{"compound": "WCr3", "space_group": "Fm-3m, no. 225", "system": "(110) surface plane, 6.2-Å-thick slab", "method": "DFT-PBEsol", "remark": "doubtful", "γ_surf [J/m2]": 3.5}